Q: What does SCAN+rVV10 give for K3Ag2AuAs2 (No. 12) (+2.4% (001) biaxial strain)?
A: The theoretical band gap is 1.26 eV.

Q: What does r²SCAN+rVV10 give for Hf4TiSe5Te5 (No. 156) ([1-100] axis strained uniaxially by -0.75%)?
A: The lattice constant a is 3.797 Å, the lattice constant c is 32.62 Å, the density is 7.287 g/cm³, the mean distance to the nearest neighbour is 2.724 Å, the shortest distance from Se to its first shell of neighbours is 2.564 Å and the longest distance from Se to its first shell of neighbours is 2.683 Å.

Q: What does r²SCAN+SOC give for Hf6C3N (C2)?
A: The density of states within about 0.2 eV of the Fermi level is 0.380 states/eV per atom.

Q: What does LDA (VWN) give for Hf2FeN (No. 194) (lattice parameters set to Hf2GaN values)?
A: The theoretical band gap is 0.00 eV.

Q: What does r²SCAN+D3(BJ) give for WMoSSe3 (No. 11) (pressurized to 1 GPa)?
A: The volume is 19.5 Å³/atom.

Task: estimate the HSE06 result for MnCoB2 (Pmc21) (remark: doubtful: it relaxed to a cell whose proportions differ from the given one's by over 8%).
Answer: volume 8.8 Å³/atom

Q: What does MACE-MPA-0 (machine-learned potential) give for CoAl2 (No. 225)?
A: The longitudinal speed of sound in a polycrystal is 6.354 km/s, the transverse speed of sound in a polycrystal is 3.296 km/s and the elastic Debye temperature is 447.1 K.

Task: estimate the PBEsol result for NbRu2Al6 (No. 69).
Answer: theoretical band gap 0.00 eV

Task: estimate the PBEsol+DMFT result for ScRhPtSn (No. 119).
Answer: largest lasting moment of a d shell in the paramagnet 0.074 μB, largest instantaneous moment of a d shell 1.160 μB and mass enhancement of the quasiparticles 1.053

Task: estimate the r²SCAN result for Sc2MnRu3 (No. 164).
Answer: density of states within about 0.2 eV of the Fermi level 0.867 states/eV per atom, spin polarisation near the Fermi level 38.71 % and largest spin moment on one atom 3.522 μB

Q: What does MACE-MPA-0 (machine-learned potential) give for SrCu7O12 (No. 204)?
A: The volume is 10.1 Å³/atom.

Q: What does PET-OMAD-S+D3(BJ) (machine-learned potential) give for C4H7BrINS2 (Cc) (remark: without LO-TO splitting)?
A: The highest zone-center phonon is 3058 cm-1.

Task: estimate the r²SCAN result for Fe8Si (I4/mmm) (spins ferromagnetic) (remark: doubtful: it relaxed to a cell whose proportions differ from the given one's by over 8%).
Answer: volume 11.7 Å³/atom

Q: What does RPA@r²SCAN give for A15 Mo3Ir?
A: The formation energy is -0.11 eV/atom.

Task: estimate the rev-vdW-DF2 result for γ-GeSe (P63mc).
Answer: elastic constant C44 12.77 GPa and Poisson's ratio (Hill average) 0.229

Task: estimate the r²SCAN result for MnAl2SnO6 (R3).
Answer: bulk modulus 198 GPa